Simulation summary

Compound, Functional, Remark, Activation barrier from the adsorbed reactant [eV]
the reaction COOH* → CO* + OH* on Al-terminated γ-TiAl(110), rev-vdW-DF2, this method missed its lab check, 0.05